Simulation summary

Sb2SSe2, sheet, two layers, turned 180°, Se over Se by r²SCAN+D4 → binding energy of the two layers 0.148 J/m²
B1 Se1, 2D sheet, two layers, turned 180°, Se over a hollow by PET-MAD-S 1.6+D3(BJ) (machine-learned potential) → binding energy of the two layers 0.343 J/m²